Calculated properties

[HSE06] 4H-SiC [P63mc], interstitial C: (-2/-1) thermodynamic transition level above the valence band edge = 2.78 eV, (-2/-1) thermodynamic transition level below the conduction band edge = 0.36 eV
[HSE06] (001)-oriented Lu₂TiO₅ surface [Pnma], terminated by O over Lu, from the bulk band edges: electron affinity = 1.9 eV
[r2SCAN with HSE06 band edges] Tm₆UO₁₂ [R-3], C incorporated on the O sublattice (C_O), 18f site, fractional coordinates 0.03, 0.2, 0.89 (remark: further charges may be stable): unpaired-electron count n_unp at a net charge of +4 = 0.00, unpaired-electron count n_unp at a net charge of +3 = 1, unpaired-electron count n_unp at a net charge of +1 = 1
[HSE06] La3AlTiS7 [P63], (10-10) surface, ending in S over S and La, from the bulk band edges: electron affinity = 3.5 eV
[r2SCAN with HSE06 band edges] lakargiite (CaZrO₃), Zr vacancy (V_Zr), at the allowed chemical potentials that minimize its formation energy: defect formation energy E^f for a mid-gap Fermi level = 2.67 eV
[r2SCAN] (010)-oriented MnRu₆Si₅ surface [Cmmm], terminated by Ru₂Si₂ over MnRu₂Si: surface energy σ = 1.8 J/m²
[HSE06] monoclinic HfO2 [P21/c], La on Hf's site next to Mg on Hf's site: total magnetisation (charge state -3) = 0 μB
[r2SCAN] Pu2Pt2In [P4/mbm], (110) surface, ending in half a plane of In over Pu: directionally averaged tensile surface stress = 0.6 N/m
[r2SCAN+rVV10 with HSE06 band edges] spinel CdSc₂Se₄, Cd vacancy (V_Cd), at the allowed chemical potentials that minimize its formation energy (remark: further charges may be stable): defect formation energy E^f for a mid-gap Fermi level = 1.04 eV
[r2SCAN] (001)-oriented Sc₂Sb surface [P4/nmm], terminated by Sc over Sb: surface energy σ = 0.8 J/m²
[r2SCAN with HSE06 band edges] o-Zr₃N₄, Sc incorporated on the Zr sublattice (Sc_Zr), Wyckoff 4c, x = 0.23, y = 0.25, z = 0.85, at equilibrium with the competing phases the host would decompose into: defect formation energy E^f for a mid-gap Fermi level = 1.06 eV
[r2SCAN] Fe5O7 [C2/m], (101) surface, ending in O over O, O and Fe: directionally averaged tensile surface stress = 2.6 N/m